m-hafnium(IV) oxide, complex of a substitutional lanthanum impurity at the hafnium site and hydrogen in an interstitial position (La_Hf–H_i), M_tot = 1 μ_B at q = +1, M_tot = 0 μ_B at q = 0, metastable state at q = 0 | DFT-HSE06 (remark: such values missed their lab check) | accepting-mode phonon energy ħΩ for charge state +1, along the +1/0 configuration coordinate 25 meV | Franck–Condon energy E_FC in final charge state 0, from the ground-state geometry of initial charge state +1 1.54 eV | Huang-Rhys parameter for charge state 0, from the relaxed geometry of charge state +1 48 | accepting-mode phonon energy ħΩ for charge state 0, along the +1/0 configuration coordinate 28 meV | FWHM at 0 K of the luminescence from electron capture by a centre of charge +1 0.61 eV
beta-trisilicon tetranitride, substitutional gold impurity at the silicon site (AuSi), total magnetic moment 2 μB for q = +1 and 1 μB for q = 0 | DFT-r2SCAN (remark: the spin is unsure; such values missed their lab check) | accepting-mode phonon energy ħΩ for charge state +1, along the +1/0 configuration coordinate 37 meV | Franck–Condon energy E_FC in final charge state 0, from the ground-state geometry of initial charge state +1 0.42 eV | Huang-Rhys parameter for charge state 0, from the relaxed geometry of charge state +1 6.5 | accepting-mode phonon energy ħΩ for charge state 0, along the +1/0 configuration coordinate 43 meV | FWHM at 0 K of the luminescence from electron capture by a centre of charge +1 0.45 eV